BiSb3Te6 (R3m), +2.4% uniaxial strain along [1-100], other dimensions held by PET-MAD-S 1.6+D3(BJ) (machine-learned potential) => E_strained − E_unstrained 3.368 meV/atom, axial stress under uniaxial loading (tensile positive) 1.323 GPa
Se3Cl2 (P21/c), -2.4% uniaxial strain along [100] by r2SCAN+D3(BJ) => E_strained − E_unstrained 1.443 meV/atom, axial stress under uniaxial loading (tensile positive) -0.653 GPa
BiInSb4Se6Te3, 2D form, biaxially strained in plane by +2.4% by PET-MAD-S 1.6 (machine-learned potential) => E_strained − E_unstrained 6.028 meV/atom, mean normal membrane stress (tension positive) 1.090 N/m
Ruddlesden-Popper Ba2SnO4 (I4/mmm), -3% biaxial strain in the (110) plane by BLYP => E_strained − E_unstrained 20.77 meV/atom, average in-plane normal stress (+ tensile, − compressive) -6.555 GPa
BaS (P63/mmc), +0.8% uniaxial strain along [1-100] by PBE => E_strained − E_unstrained 0.320 meV/atom, axial stress under uniaxial loading (tensile positive) 0.384 GPa
NdLaO3 (P3m1), -0.5% (0001) biaxial strain by SevenNet-0+D3(BJ) (machine-learned potential) => E_strained − E_unstrained 0.510 meV/atom, average in-plane normal stress (+ tensile, − compressive) -1.056 GPa
grattarolaite (Fe3PO7), +2.4% (0001) biaxial strain by PET-OMat-S (machine-learned potential) (remark: not the ground state) => E_strained − E_unstrained 7.618 meV/atom, average in-plane normal stress (+ tensile, − compressive) 4.238 GPa
Zn2SSe (P-4m2), +2.4% uniaxial strain along [001] by Stillinger-Weber (force field) => E_strained − E_unstrained 2.782 meV/atom, axial stress under uniaxial loading (tensile positive) 1.754 GPa